Calculated properties

[PBE0-D3(BJ)] gaseous GeH2(NMe3): Ge-L bond length (L bound through H) = 1.595 Å, Ge-L bond length (L bound through N) = 2.159 Å, central Ge atomic charge from intrinsic atomic orbitals = -0.03 e, Bader partial charge on the Ge centre = 0.74 e
[r2SCAN+rVV10] one Na atom on free-standing pristine monolayer 1T-PtS2, at the transition state for passing through: vertical distance from the sheet midplane = 0.92 Å, net Bader charge of Na = 0.81 e, μ_Na (Hirshfeld) = 0.01 μB, net magnetic moment (spin) = 1 μB, minimum Na–S separation = 2.39 Å, minimum Na–Pt separation = 2.46 Å
[r2SCAN+rVV10//rev-vdW-DF2] reaction MoCp2(NH)* → MoCp2* + NH* on Mo/N-terminated β-Mo2N(001) (remark: the same calculation in rev-vdW-DF2 missed its lab check; the program warned about an electronic state; the barrier may be far too high, as the path may not begin at the reactant's lowest pose): intrinsic activation energy of the surface step, from the adsorbed reactant = 0.73 eV
[DFT-PBEsol] diamond cubic Si (Fd-3m), Al on Si's site next to a vacancy of Si, in the lowest form on its migration path (remark: the same calculation in r2SCAN missed its lab check): Ω_rel at q = 0 = -22.9 Å³
[rev-vdW-DF2//r2SCAN+rVV10] bare TiN(100), reaction Ru(dmbd)(CO)3 → Ru(dmbd)(CO)2* + CO* (Ru(dmbd)(CO)3 = tricarbonyl(2,3-dimethylbutadiene)ruthenium) at a full inhibitor layer of butanal (bound by butanal → C4H7O* + ½ H2; 5.6 per nm²), less one molecule per cell,, 1.78 nm² cell (remark: not checked against measurements; a higher saddle may lie on the way; a spectator ligand has slipped on or left its metal; from a constrained structure, not a true saddle; its electronic state is in doubt): activation energy Ea referenced to the adsorbed state = 2.28 eV
[DFT-HSE06] 4H-SiC, defect pair of a boron atom occupying a carbon lattice site and a boron atom occupying a carbon lattice site (BC–BC), 4H polytype, charge -1, spin 1/2, on the quasi-cubic site of C and the quasi-cubic site of C, about Cs symmetry, nucleus: Si with 3 C at 1.89 to 1.91 Å and 1 B at 1.92 Å, 1.92 Å from the atom with the most spin, mean of 2 alike: N↑ − N↓ in the atom's Voronoi cell = 0.001 electrons, PAW-sphere s spin population of the atom = -0.002 electrons, spin-up minus spin-down p occupation in the atom's PAW sphere = -0.004 electrons, Nd↑ − Nd↓ in the atom's PAW sphere = 0.004 electrons
[PBEsol ΔSCF on r2SCAN+rVV10 geometries] β-Si3N4(0001) surface with 6.0 NH2 and 6.0 NH groups per nm², F atom (in F4H3MoN2; bonded to Mo; accepting an H bond from N) of the adsorbed product of the step N-MoF5* + N2H4 → N-MoF4(NHNH2)* + HF (earlier: MoF6 binds at N-H and loses F as HF), coverage 0.67 per nm² (remark: not checked against measurements; the product may have lower forms): F 1s core-level shift with respect to Mo-bound F in gaseous MoF6 = -5.91 eV
[transition-state theory on RPBE//r2SCAN+rVV10] 2×1-reconstructed Ge(001), otherwise Cl-terminated, reaction SiH2Cl2(g) → SiH2Cl* + Cl* (dissociative adsorption) at the two atoms of one dimer (bare Ge and bare Ge), 2.56 nm² cell (remark: r2SCAN+rVV10 missed its lab check on barriers): lg(r/s⁻¹) per free surface site, gas → TS, 1 Torr, 300 °C = -6.0, lg(r/s⁻¹) per free surface site, gas → TS, 1 Torr, 400 °C = -4.9, lg(r/s⁻¹) per free surface site, gas → TS, 1 Torr, 500 °C = -4.1
[r2SCAN-D4/SMD//B3LYP-D4] the aqueous cleavage of the Si-N bond of Si(NH2)F2-N(SiH3)2 (a cluster model of silicon nitride) by H3PO4, 3 further explicit waters, etchant at 1 mol/L, associative path (remark: this method missed its lab check; in ωB97M-V/SMD it lies below a neighboring minimum, so is no barrier from that side): Gibbs free energy of TS2 (2 H transfers) relative to the separated reactants at 25 °C = 12.4 kJ mol⁻¹
[rev-vdW-DF2//r2SCAN+rVV10] W (110), bare, reaction [C5H14NSi]* + Hf(NMe2)4 → NMe2* + [C5H14NSi]Hf(NMe2)3* (Hf(NMe2)4 = tetrakis(dimethylamido)hafnium) at a full inhibitor layer of (dimethylamino)trimethylsilane (bound by SiMe3(NMe2) → SiC5H14N* + ½ H2; 2.0 per nm²), 1.48 nm² cell (remark: not checked against measurements): apparent barrier (transition state vs. separated reactants) = 1.95 eV, activation energy Ea referenced to the adsorbed state = 2.52 eV, ΔE_rxn (separated reactants → adsorbed products) = 0.44 eV
[ωB97M-V/SMD//B3LYP-D4] HCl-mediated Al–O bond scission in the Al2O3 model cluster Al(OH)2(H2O)-OAl(OH)2(H2O) in water, 3 further explicit waters, etchant at 1 mol/L, its parts already together, a path on which the metal first binds the new group (remark: this method missed its lab check; includes the metal's uptake of water; the metal may hold too few waters; forms with a further bridge, which can be much lower, were left out): complexation free energy at 25 °C (reactant complex minus separated reactants) = -57.8 kJ mol⁻¹, free energy of the Al–Cl bond-forming transition state TS1 relative to the isolated reactants at 25 °C = -10.4 kJ mol⁻¹, Gibbs free energy change from the separated reactants to the bond-intact intermediate bearing a new non-water ligand on the metal center at 25 °C = -39.0 kJ mol⁻¹, Gibbs energy at 25 °C of the second transition state, where the aluminum–oxygen bond breaks, referenced to infinitely separated reactants = 4.2 kJ mol⁻¹, product-complex free energy at 25 °C, referenced to the free reactants = -16.0 kJ mol⁻¹
[r2SCAN on HSE06 geometries] monoclinic HfO2 (P21/c, monoclinic), defect pair of a fluorine interstitial defect and a hydrogen interstitial defect (F_i–H_i), charge -1, spin 1/2, about C1 symmetry, nucleus: Hf with 7 O at 2.04 to 2.25 Å, 3.52 Å from the atom with the most spin (remark: this charge is never the stable one): N↑ − N↓ in the atom's Voronoi cell = 0.015 electrons
[DFT-PBEsol] single Cu adatom on a pseudomorphic Ir monolayer on Cu(111) (remark: not checked against measurements; probably depends on the cell's size; the added element's arrangement is assumed): activation energy for adatom hopping along the easiest direction = 0.160 eV
[B2GP-PLYP-D3(BJ)//ωB97X-D3(BJ)] gas-phase dissociation Ga(iPr) → Ga + iPr (remark: not checked against measurements): bond dissociation energy (BDE) at 0 K = 2.25 eV
[r2SCAN+rVV10] wurtzite Al0.75Sc0.25N with Ga on 8.33% of the cation sites, (0001) film at +2% biaxial strain, one quasi-random Al32Sc12Ga4N48 cell: average AIM (Bader) charge of Al = 2.49 e, average AIM (Bader) charge of Ga = 1.64 e, average AIM (Bader) charge of Sc = 1.90 e, average AIM (Bader) charge of N = -2.27 e
[r2SCAN on PBEsol geometries] NiSi2 (Fm-3m, cubic), random distribution of interstitial hydrogen, 5.8 per 100 lattice sites: approx. Ni share of PDOS(EF) = 67 %, approx. Si share of PDOS(EF) = 33 %, approx. H share of PDOS(EF) = 0.0 %